Computed values

formula  symmetry  theory  result
ZrIrPdAl  #216  r²SCAN  3p-projected electron count per Al site in the occupied bands 2.3; barycentre of the filled part of the Al 3p band referenced to the Fermi energy -3.84 eV
AmZrO3  #62  r²SCAN  6d-projected electron count per Am site in the occupied bands 1.0; mean energy of the filled americium 6d states measured from the valence band edge -5.81 eV; 5f-projected electron count per Am site in the occupied bands 6.8; mean energy of the filled americium 5f states measured from the valence band edge -0.23 eV; 4d-projected electron count per Zr site in the occupied bands 1.8; mean energy of the filled zirconium 4d states measured from the valence band edge -6.34 eV
ZnSiAs2  #160  r²SCAN  3d-projected electron count per Zn site in the occupied bands 10; barycentre of the filled part of the Zn 3d band referenced to the Fermi energy -7.30 eV; 3p-projected electron count per Si site in the occupied bands 2.4; 4s-projected electron count per As site in the occupied bands 1.7; barycentre of the filled part of the As 4s band referenced to the Fermi energy -11.53 eV; 4p-projected electron count per As site in the occupied bands 4.0
Ag4SiO4  #86  r²SCAN  4d-projected electron count per Ag site in the occupied bands 9.8; mean energy of the filled silver 4d states measured from the valence band edge -2.98 eV; 3p-projected electron count per Si site in the occupied bands 0.9; mean energy of the filled silicon 3p states measured from the valence band edge -5.43 eV; 2p-projected electron count per O site in the occupied bands 5.1; mean energy of the filled oxygen 2p states measured from the valence band edge -4.11 eV
C8H5NO6  #15  r2SCAN+rVV10  2p-projected electron count per N site in the occupied bands 1.8; mean energy of the filled nitrogen 2p states measured from the valence band edge -7.24 eV
C7H6ClN5Zn  P21/c  r2SCAN+rVV10  3d-projected electron count per Zn site in the occupied bands 10; mean energy of the filled zinc 3d states measured from the valence band edge -4.49 eV; 2p-projected electron count per C site in the occupied bands 2.7; mean energy of the filled carbon 2p states measured from the valence band edge -4.42 eV; 2p-projected electron count per N site in the occupied bands 3.4; mean energy of the filled nitrogen 2p states measured from the valence band edge -3.90 eV
YNi2B2C  #139  r²SCAN  4d-projected electron count per Y site in the occupied bands 1.9; barycentre of the filled part of the Y 4d band referenced to the Fermi energy -4.00 eV; 3d-projected electron count per Ni site in the occupied bands 8.8; barycentre of the filled part of the Ni 3d band referenced to the Fermi energy -2.60 eV; 2p-projected electron count per B site in the occupied bands 2.6; barycentre of the filled part of the B 2p band referenced to the Fermi energy -4.92 eV
ScRhIr2B2  #65  r²SCAN  2p-projected electron count per B site in the occupied bands 2.5; barycentre of the filled part of the B 2p band referenced to the Fermi energy -5.41 eV
NiInO3  #62  r2SCAN+U  2p-projected electron count per O site in the occupied bands 4.9; barycentre of the filled part of the O 2p band referenced to the Fermi energy -3.23 eV
NdPd2As2  I4/mmm  r²SCAN  4p-projected electron count per As site in the occupied bands 3.6; barycentre of the filled part of the As 4p band referenced to the Fermi energy -4.44 eV
Mg6Ag5Sn  #71  r²SCAN  4d-projected electron count per Ag site in the occupied bands 9.9; barycentre of the filled part of the Ag 4d band referenced to the Fermi energy -5.46 eV; 5s-projected electron count per Sn site in the occupied bands 1.8; barycentre of the filled part of the Sn 5s band referenced to the Fermi energy -7.69 eV; 5p-projected electron count per Sn site in the occupied bands 4.1; barycentre of the filled part of the Sn 5p band referenced to the Fermi energy -3.08 eV
Ba4Ag2O  #139  r²SCAN  5p-projected electron count per Ba site in the occupied bands 5.9; barycentre of the filled part of the Ba 5p band referenced to the Fermi energy -14.47 eV; 4d-projected electron count per Ag site in the occupied bands 9.9; barycentre of the filled part of the Ag 4d band referenced to the Fermi energy -4.94 eV; 2p-projected electron count per O site in the occupied bands 5.3; barycentre of the filled part of the O 2p band referenced to the Fermi energy -3.73 eV
C5H6ClNO5  #2  r2SCAN+rVV10  2p-projected electron count per C site in the occupied bands 2.8; mean energy of the filled carbon 2p states measured from the valence band edge -5.20 eV; 1s-projected electron count per H site in the occupied bands 0.6; mean energy of the filled hydrogen 1s states measured from the valence band edge -6.67 eV; 2p-projected electron count per O site in the occupied bands 4.7; mean energy of the filled oxygen 2p states measured from the valence band edge -3.67 eV
ZnGaAl  #107  r²SCAN  3p-projected electron count per Al site in the occupied bands 2.3; barycentre of the filled part of the Al 3p band referenced to the Fermi energy -4.68 eV
Sr2BiRhO6  #12  r²SCAN  2p-projected electron count per O site in the occupied bands 5.1; mean energy of the filled oxygen 2p states measured from the valence band edge -3.39 eV
La2Au2Ga  #127  r²SCAN  5d-projected electron count per La site in the occupied bands 2.2; barycentre of the filled part of the La 5d band referenced to the Fermi energy -2.57 eV; 4f-projected electron count per La site in the occupied bands 0.2; barycentre of the filled part of the La 4f band referenced to the Fermi energy -2.17 eV; 5d-projected electron count per Au site in the occupied bands 9.5; barycentre of the filled part of the Au 5d band referenced to the Fermi energy -5.15 eV